DFT results

zero-bias junction of w-Al₀.₆₇Sc₀.₃₃N(0001) with Ti-terminated TiN(111) on both sides, 8 cation planes thick, ordered alloy with zigzag chains of the rarer cation, rock-salt TiN strained to fit the film, single domain, with 1/3 O added for each outermost cation at its top interface, polarized away from the top interface, at the interface that the polarization points away from
functional: r2SCAN+rVV10
remark: not checked against measurements; the electrode is strained by up to 5.6%; an interface reacted; the film reconstructed here
areal density of contacts from the film's Al to the electrode's Ti: 21.7 per nm²
shortest length of contacts from the film's Al to the electrode's Ti: 2.77 Å
mean length of contacts from the film's Al to the electrode's Ti: 2.83 Å
areal density of contacts from the film's Sc to the electrode's Ti: 10.9 per nm²
shortest length of contacts from the film's Sc to the electrode's Ti: 3.08 Å
mean length of contacts from the film's Sc to the electrode's Ti: 3.10 Å

freestanding (011)-oriented HfO₂ thin film 8 cation layers thick, cut from the ferroelectric orthorhombic Pca2_1 phase, polarization along the c axis, (1×2) surface cell, 1 O²⁻ added to the positive side and 1 removed from the negative side per 74 Å²
functional: r2SCAN+rVV10
remark: not checked against measurements; the bare film is only metastable
energy change from the bare film (per pair of charges put on the faces, negative if favorable): -1.595 eV
change in ionisation energy from the bare film (from the bulk band edge, mean of both faces): 0.19 eV

O2 adsorbed on Ru(10-15) precovered with 1.2 chd per nm², 1.69 nm² cell, chd: 1,3-cyclohexadiene
functional: rev-vdW-DF2
remark: an adsorbed state may be short-lived; it may split as it lands
shortest bond from adsorbate O to surface Ru: 1.92 Å
O-O bond length within the adsorbate: 1.47 Å

amorphous Ga-Zn oxide (Ga:Zn = 1:5), O atom (bonded to 1 Ga and 3 Zn; 2.84 Å from the defect) at an O vacancy (charge 0; the missing O was bonded to 1 Ga and 2 Zn; nearest metals Ga at 1.5 Å, Zn at 1.5 Å, Zn at 1.8 Å, Ga at 3.1 Å and Zn at 3.2 Å)
functional: r2SCAN meta-GGA
remark: such values missed their lab check; a learned potential made the glass
quadrupole coupling C_Q of ¹⁷O: -3.33 MHz
field-gradient asymmetry η: 0.12

an O vacancy with added F near the interface of SiO2 on GaN(1-100), 0.7 Å into the amorphous SiO2 from interface 1
functional: r2SCAN meta-GGA
remark: one site in one model; one charge is only metastable; the same calculation in HSE06 missed its lab check
transition level above valence band of GaN (+1/0): 2.91 eV
transition level above valence band of GaN (+1/-1): 2.82 eV
transition level above valence band of GaN (0/-1): 2.73 eV

CuAl2 (I4/mcm), Re on Cu's site, rich limits set by the pure elements or spontaneous vacancies, ignoring other compounds
functional: RPBE on r2SCAN geometries
remark: not checked against measurements
solution energy (Cu-rich, Re from bulk Re): 0.49 eV
solution energy (Al-rich, Re from bulk Re): 0.04 eV

amorphous Si₄₀C₄₄H₆₀ (SiC:H, [H] = 42 at.%), reaction Si-CH3 + CH3OH → Si-OCH3 + CH4 of one molecule with one Si-CH3 bond, at one 1.85 Å bond picked for a low transition state, with the attacked Si bonded to 4 C, and the leaving C to 3 H and 1 Si at angles of 105°, 111° and 116° to the bond, before the molecule comes
functional: r2SCAN+rVV10
remark: the glass is a bond-switching model
Bader charge of the attacked Si: 2.78 e
Bader charge of the leaving C: -0.76 e

gallium phosphide, Si at the Ga position paired with Te at the P position, charge +1, spin 1/2, about C3v symmetry, nucleus: Ga with 4 P at 2.36 to 2.37 Å, 7.74 Å from the atom with the most spin, mean of 6 alike
functional: DD-PBE0 on HSE06 geometries
remark: this charge is never the stable one
net spin on the atom (in its Voronoi cell): 0.003 electrons